DFT results

formula	space group	case	theory	result
Fe2Co3Ag3	P4mm	+2.4% uniaxial strain along [100], other dimensions held	SevenNet-0 (machine-learned potential)	strain energy Es 3.206 meV atom⁻¹; uniaxial tensile stress (negative in compression) 2.965 GPa
MgZnO2	#123	+3% biaxial strain in the (001) plane, other dimensions held	r2SCAN	strain energy Es 19.07 meV atom⁻¹; mean in-plane stress σ∥ (positive = tensile) 10.04 GPa
HfSnS2Te2	-	two-dimensional (2D) nanosheet, +3% uniaxial strain in its plane, at right angles to a shortest lattice vector	PET-OMat-S (machine-learned potential)	strain energy Es -0.851 meV atom⁻¹; uniaxial stress (tension positive) -0.274 N/m
thortveitite (scandium disilicate)	-	+2% biaxial strain in the (001) plane	rigid-ion Morse (force field)	strain energy Es 6.462 meV atom⁻¹; mean in-plane stress σ∥ (positive = tensile) 4.277 GPa
GeSi3O8	#10	-0.8% uniaxial strain along [100]	rigid-ion Morse (force field)	strain energy Es 0.626 meV atom⁻¹; uniaxial tensile stress (negative in compression) -2.949 GPa
MgO	Fm-3m	+3% biaxial strain in the (111) plane	CHGNet 0.3.0 (machine-learned potential)	strain energy Es 14.61 meV atom⁻¹; mean in-plane stress σ∥ (positive = tensile) 7.809 GPa
2H-SnS2	P-3m1	+4.5% shear strain between [11-20] and [1-100]	LDA	strain energy Es 7.031 meV atom⁻¹; shear component of the stress tensor 2.337 GPa
MgCd2HgTe4	#8	+2.4% uniaxial strain along [001]	MACE-MPA-0 (machine-learned potential)	strain energy Es 2.369 meV atom⁻¹; uniaxial tensile stress (negative in compression) 0.895 GPa
Li3CuO3	#136	-3% biaxial strain in the (001) plane	PBE	strain energy Es 7.520 meV atom⁻¹; mean in-plane stress σ∥ (positive = tensile) -3.647 GPa
iron arsenic sulfide	#14	+4.5% shear strain between [100] and [010]	PBEsol	strain energy Es 12.40 meV atom⁻¹; shear component of the stress tensor 6.336 GPa
HgZn3Te4	#156	+3% biaxial strain in the (11-20) plane	PET-MAD-S 1.6 (machine-learned potential)	strain energy Es 14.22 meV atom⁻¹; mean in-plane stress σ∥ (positive = tensile) 2.437 GPa
ZrTi3Si4	Cc	+0.75% biaxial strain in the (001) plane	PET-MAD-S 1.6 (machine-learned potential)	strain energy Es 1.596 meV atom⁻¹; mean in-plane stress σ∥ (positive = tensile) 2.152 GPa
IGZO	#160	-1% uniaxial strain along [0001]	PBEsol	strain energy Es 0.698 meV atom⁻¹; uniaxial tensile stress (negative in compression) -1.756 GPa
TiO2-II	Pbcn	-0.5% biaxial strain in the (010) plane	GFN1-xTB (tight binding)	strain energy Es 0.402 meV atom⁻¹; mean in-plane stress σ∥ (positive = tensile) -1.427 GPa
HfZrTi2O8	Cmm2	+0.5% uniaxial strain along [100]	PET-MAD-S 1.6 (machine-learned potential)	strain energy Es 0.356 meV atom⁻¹; uniaxial tensile stress (negative in compression) 1.954 GPa
ZrTiNi2Si4	#6	+3% biaxial strain in the (010) plane	PET-OMat-S (machine-learned potential)	strain energy Es 15.30 meV atom⁻¹; mean in-plane stress σ∥ (positive = tensile) 5.539 GPa
tetragonal lead titanate	-	+0.8% biaxial strain in the (001) plane	MACE-MPA-0+D3(BJ) (machine-learned potential)	strain energy Es 0.632 meV atom⁻¹; mean in-plane stress σ∥ (positive = tensile) 1.055 GPa
Ba2CaNb3O9	#65	-2% uniaxial strain along [100]	PET-OMAD-S (machine-learned potential)	strain energy Es 3.306 meV atom⁻¹; uniaxial tensile stress (negative in compression) -3.930 GPa
LaAgTi2O6	#123	+2.4% biaxial strain in the (001) plane	PBEsol+U	strain energy Es 13.85 meV atom⁻¹; mean in-plane stress σ∥ (positive = tensile) 7.544 GPa
Ga2SiO5	Pnma	-2% biaxial strain in the (010) plane	MACE-MPA-0 (machine-learned potential)	strain energy Es 6.119 meV atom⁻¹; mean in-plane stress σ∥ (positive = tensile) -4.215 GPa
barium zirconium silicate	#188	-1.5% biaxial strain in the (0001) plane	PBE	strain energy Es 3.484 meV atom⁻¹; mean in-plane stress σ∥ (positive = tensile) -2.483 GPa
AuCuSn8	#21	-0.5% uniaxial strain along [010]	SevenNet-0 (machine-learned potential)	strain energy Es 0.051 meV atom⁻¹; uniaxial tensile stress (negative in compression) -0.118 GPa
kesterite copper zinc germanium selenide	-	-2.25% biaxial strain in the (001) plane, other dimensions held	PBEsol	strain energy Es 11.22 meV atom⁻¹; mean in-plane stress σ∥ (positive = tensile) -3.808 GPa
YScIn2N4	Cm	+3% shear strain between [001] and [010]	r2SCAN	strain energy Es 4.051 meV atom⁻¹; shear component of the stress tensor 3.352 GPa
cubic scandium oxide	-	+2.25% shear strain between [001] and [110]	rigid-ion Morse (force field)	strain energy Es 1.907 meV atom⁻¹; shear component of the stress tensor 2.252 GPa
CoPd	P4/mmm	+2% biaxial strain in the (001) plane, other dimensions held	MEAM (force field)	strain energy Es 19.51 meV atom⁻¹; mean in-plane stress σ∥ (positive = tensile) 11.49 GPa
Cd3HgSTe3	#6	+1% biaxial strain in the (100) plane, other dimensions held	PBEsol	strain energy Es 1.655 meV atom⁻¹; mean in-plane stress σ∥ (positive = tensile) 0.955 GPa
SnGe2N4	#74	+1.5% biaxial strain in the (001) plane, other dimensions held	PET-MAD-S 1.6 (machine-learned potential)	strain energy Es 7.132 meV atom⁻¹; mean in-plane stress σ∥ (positive = tensile) 6.677 GPa
aluminum niobate	#65	+2% uniaxial strain along [001]	PBE	strain energy Es 4.854 meV atom⁻¹; uniaxial tensile stress (negative in compression) 7.372 GPa
NiZnInBi	P3m1	+1.5% biaxial strain in the (0001) plane, other dimensions held	PET-MAD-S 1.6 (machine-learned potential)	strain energy Es 4.315 meV atom⁻¹; mean in-plane stress σ∥ (positive = tensile) 2.189 GPa
Cd2Zn6S7Se	P3m1	-0.8% biaxial strain in the (0001) plane	PET-OMAD-S (machine-learned potential)	strain energy Es 1.065 meV atom⁻¹; mean in-plane stress σ∥ (positive = tensile) -1.040 GPa
Al3NO3	#166	+2% uniaxial strain along [0001], other dimensions held	PET-OMat-S+D3(BJ) (machine-learned potential)	strain energy Es 5.284 meV atom⁻¹; uniaxial tensile stress (negative in compression) 9.102 GPa